{"formula": "CuPbAsS3", "sg": "Pmn21", "case": "Cl substituting for S (site 3 of 4), 1 in 12", "xc": "DFT-r2SCAN", "computed largest gap near E_F [eV]": 0.587, "computed highest occupied to lowest unoccupied eigenvalue gap [eV]": 0.587, "lab value": "undoped CuPbAsS3 (Pmn21): band gap 1.33 eV (295 K)"}
{"formula": "VTe4", "sg": "#125", "case": "2D sheet, 1 monolayer", "xc": "DFT (LDA)", "net magnetization [μB/atom]": 0.23}
{"formula": "Hf2CoSi2", "sg": "#12", "case": "Ge_Si defect (next to 3 Co, 5 Hf and 1 Si), 1 out of 12", "xc": "DFT-HSE06", "density of states within about 0.4 eV of the Fermi energy [states/eV per atom]": 0.424}
{"formula": "RuFeP2", "sg": "Pmc21", "xc": "PBEsol+DMFT", "largest screened d-shell local moment in the paramagnetic phase [Bohr magnetons]": 0.214, "highest instantaneous on-site magnetic moment of the d electrons [Bohr magnetons]": 1.618}
{"formula": "Pu2Ir3Rh3B4", "sg": "P6/mmm", "case": "Zr substituting for Pu (next to 6 B, 2 Pu and 12 Rh), 1 in 4", "xc": "DFT-PBEsol", "unit cell dimension a [Å]": 5.412, "lattice parameter c [Å]": 12.24, "average of the 20 shortest interatomic distances from the doping site [Å]": 3.094, "lattice volume change on a per-atom basis [%]": -0.636}
{"formula": "CsMnVCl6", "sg": "#149", "case": "O_i (q = 0) defect, 27-atom cell, μ_i = μ_i(pure element)", "xc": "GAM", "remark": "doubtful: it includes the strain energy of another functional's geometry", "defect formation energy [eV]": 2.40}
{"formula": "WMoSi3C5", "sg": "R3m", "case": "Ge substituting for C (next to 1 Mo and 3 Si), 1 in 20", "xc": "DFT-PBEsol", "ΔE_sub [eV]": 2.46}
{"formula": "Pt3In2", "sg": "#194", "case": "Al_In defect (site 1 of 3), 1 out of 16", "xc": "DFT-r2SCAN", "remark": "doubtful", "density of states within about 0.4 eV of the Fermi energy [states/eV per atom]": 0.206}
{"formula": "MgZr2Al", "sg": "#123", "case": "Ar_i (q = 0) defect, 36-atom simulation cell", "xc": "DFT-r2SCAN", "maximum atomic displacement in the host lattice [Å]": 0.391}
{"formula": "Ta2W4GaB7", "sg": "#5", "xc": "DFT-r2SCAN", "average distance between B and its 2 nearest neighbours [Å]": 1.875, "average distance between Ga and its 2 nearest neighbours [Å]": 2.035}
{"formula": "Sr3Ti2SnO9", "sg": "P-3m1", "case": "neutral Sr vacancy (site 1 of 2), 30-atom cell", "xc": "DFT-r2SCAN", "computed largest gap near E_F [eV]": 1.814, "computed highest occupied to lowest unoccupied eigenvalue gap [eV]": 0.417}
{"formula": "Nb4C2SiGe", "sg": "#187", "case": "(11-20) surface, slab thickness = 8.0 Å", "xc": "DFT-r2SCAN", "specific surface energy [J m-2]": 2.44}